Computed values

With DFT (r2SCAN), we obtain for Na at the C position (Na_C) in beta-silicon carbide a closest sodium–silicon distance, charge state 0 of 2.36 Å and a displacement of Na from the lattice site in charge state 0 of 0.96 Å.
With DFT (r2SCAN), we obtain for Na at a substitutional site (Na_Si) in silicon a closest sodium–silicon distance, charge state 0 of 2.68 Å and a displacement of Na from the lattice site in charge state 0 of 1.07 Å.